Calculated properties

## K2Se2O7 (C2/c), gap: G0W0, wavelength: 589, thickness: 500
r2SCAN+rVV10 results
calculated Kane energy parameter of the lowest vertical band-to-band transition: 0.01 eV

## MoGd<sub>2</sub>O<sub>6</sub> (C2/c, No. 15), gap: HSE06, wavelength: 589, thickness: 500
r2SCAN+U results
calculated Kane energy parameter of the lowest vertical band-to-band transition: 0.00 eV

## In4AsP3 (Amm2), gap: HSE06, wavelength: 589, thickness: 500
r²SCAN results
calculated Kane energy parameter of the lowest vertical band-to-band transition: 8.55 eV

## Nb<sub>8</sub>CuLi<sub>23</sub>O<sub>32</sub> (Cm, No. 8), gap: HSE06, wavelength: 589, thickness: 500
r²SCAN results
calculated Kane energy parameter of the lowest vertical band-to-band transition: 0.01 eV

## gallium germanium telluride (R-3m, No. 166), gap: HSE06, wavelength: 589, thickness: 500
r²SCAN results
calculated Kane energy parameter of the lowest vertical band-to-band transition: 0.80 eV

## Zn<sub>2</sub>BaP<sub>2</sub> (Pnma, No. 62), gap: HSE06, wavelength: 589, thickness: 500
r²SCAN results
calculated Kane energy parameter of the lowest vertical band-to-band transition: 0.00 eV

## inverse spinel dizinc stannate (Imma, No. 74), gap: HSE06, wavelength: 589, thickness: 500
r²SCAN results
calculated Kane energy parameter of the lowest vertical band-to-band transition: 0.00 eV

## GaIn<sub>3</sub>P<sub>4</sub> (P-43m, No. 215), gap: HSE06, wavelength: 589, thickness: 500
r²SCAN results
calculated Kane energy parameter of the lowest vertical band-to-band transition: 12.88 eV

## Cu<sub>2</sub>BaO<sub>2</sub> (I4<sub>1</sub>/amd, No. 141), gap: HSE06, wavelength: 589, thickness: 500
r²SCAN results
calculated Kane energy parameter of the lowest vertical band-to-band transition: 0.00 eV

## LaLi<sub>3</sub>P<sub>2</sub> (P-3m1, No. 164), gap: G0W0, wavelength: 589, thickness: 500
r²SCAN results
calculated Kane energy parameter of the lowest vertical band-to-band transition: 1.62 eV

## NdTlSe<sub>2</sub> (R-3m, No. 166), gap: HSE06, wavelength: 589, thickness: 500
r²SCAN results
remark: 4f levels left out
calculated Kane energy parameter of the lowest vertical band-to-band transition: 0.87 eV

## zircon-type yttrium vanadate, gap: HSE06, wavelength: 589, thickness: 500
r²SCAN results
calculated Kane energy parameter of the lowest vertical band-to-band transition: 0.00 eV

## LuRbO<sub>2</sub> (R-3m, No. 166), gap: HSE06, wavelength: 589, thickness: 500
r²SCAN results
calculated Kane energy parameter of the lowest vertical band-to-band transition: 2.54 eV

## spinel CoFe2O4 (Fd-3m), gap: HSE06, wavelength: 589, thickness: 500
r2SCAN+U results
calculated Kane energy parameter of the lowest vertical band-to-band transition: 0.11 eV

## barium hydride iodide (P4/nmm, No. 129), gap: HSE06, wavelength: 589, thickness: 500
r²SCAN results
calculated Kane energy parameter of the lowest vertical band-to-band transition: 0.00 eV

## wolframite InTaO4 (P2/c), gap: G0W0, wavelength: 589, thickness: 500
r²SCAN results
calculated Kane energy parameter of the lowest vertical band-to-band transition: 0.18 eV

## Ni2GeO4 (Fd-3m), gap: HSE06, wavelength: 589, thickness: 500
r²SCAN results
calculated Kane energy parameter of the lowest vertical band-to-band transition: 0.00 eV

## hexagonal caesium manganese fluoride (P6<sub>3</sub>/mmc, No. 194), gap: HSE06, wavelength: 589, thickness: 500
r2SCAN+U results
calculated Kane energy parameter of the lowest vertical band-to-band transition: 0.04 eV

## calcium pyrovanadate (P-1, No. 2), gap: HSE06, wavelength: 589, thickness: 500
r²SCAN results
calculated Kane energy parameter of the lowest vertical band-to-band transition: 0.00 eV

## MoGa<sub>2</sub>O<sub>6</sub> (P4<sub>2</sub>/mnm, No. 136), gap: HSE06, wavelength: 589, thickness: 500
r²SCAN results
calculated Kane energy parameter of the lowest vertical band-to-band transition: 0.00 eV

## Ga<sub>3</sub>CuP<sub>2</sub>Se<sub>2</sub> (P-4m2, No. 115), gap: HSE06, wavelength: 589, thickness: 500
r²SCAN results
calculated Kane energy parameter of the lowest vertical band-to-band transition: 3.09 eV

## rock-salt magnesium monoxide, gap: G0W0, wavelength: 589, thickness: 500
r²SCAN results
calculated Kane energy parameter of the lowest vertical band-to-band transition: 12.32 eV

## BaLa2ZnO5 (I4/mcm), gap: HSE06, wavelength: 589, thickness: 500
r²SCAN results
calculated Kane energy parameter of the lowest vertical band-to-band transition: 0.06 eV

## SrCaGe (Pnma), gap: HSE06, wavelength: 589, thickness: 500
r²SCAN results
calculated Kane energy parameter of the lowest vertical band-to-band transition: 2.14 eV

## Ga<sub>7</sub>SbSe<sub>20</sub> (Cm, No. 8), gap: HSE06, wavelength: 589, thickness: 500
r²SCAN results
calculated Kane energy parameter of the lowest vertical band-to-band transition: 0.21 eV

## CaGaO<sub>4</sub>B (Ccc2, No. 37), gap: HSE06, wavelength: 589, thickness: 500
r²SCAN results
calculated Kane energy parameter of the lowest vertical band-to-band transition: 0.13 eV